Simulation summary

* tantalum interstitial in amorphous Si2N2O, defect charge +3, energetically preferred site of each cell, arithmetic mean over cells: r2SCAN (remark: a learned potential made the glass; the guest binds to a flaw of the glass in some cells) QTAIM charge of Ta 2.35 e, total magnetic moment 0.7 Bohr magnetons
* the gas-phase abstraction RuF5 + CH3 → RuF4 + CH3F: r²SCAN-D4//ωB97X-D3(BJ) (remark: the same calculation in ωB97M-V missed its lab check on transition metals' reaction enthalpies) ΔrH(298 K) -153.6 kJ/mol
* hexagonal La2O3 (space group P-3m1), Si–N complex (Si_La–N_O), net charge +2, at the O lattice position having 4 La atoms 2.37 to 2.45 Å away: r2SCAN (remark: such values missed their lab check) initial-state shift in O 1s core-electron binding energy (ΔCEBE) from its perfect-crystal value, for a single atom 2.1 Å from the defect center 0.86 eV, initial-state shift in O 1s core-electron binding energy (ΔCEBE) from its perfect-crystal value, for a single atom 2.2 Å from the defect center 2.06 eV, initial-state shift in O 1s core-electron binding energy (ΔCEBE) from its perfect-crystal value, for a single atom 2.5 Å from the defect center 0.65 eV, initial-state shift in O 1s core-electron binding energy (ΔCEBE) from its perfect-crystal value, for a single atom 2.6 Å from the defect center 0.79 eV, initial-state shift in O 1s core-electron binding energy (ΔCEBE) from its perfect-crystal value, for a single atom 3.2 Å from the defect center -0.20 eV, initial-state shift in O 1s core-electron binding energy (ΔCEBE) from its perfect-crystal value, for a single atom 3.5 Å from the defect center 0.29 eV
* rock salt MgO, vacancy–Sc complex (V_Mg–Sc_Mg), charge +2, spin 3/2, about C2v symmetry, nucleus: Mg with 6 O at 2.03 to 2.20 Å, 4.78 Å from the atom with the most spin, mean of 2 alike: HSE06 (remark: the isotropic part lacks core polarization) ²⁵Mg Fermi contact term a_iso 1.46 MHz, ²⁵Mg axial hyperfine parameter b (A∥ = a + 2b) -0.23 MHz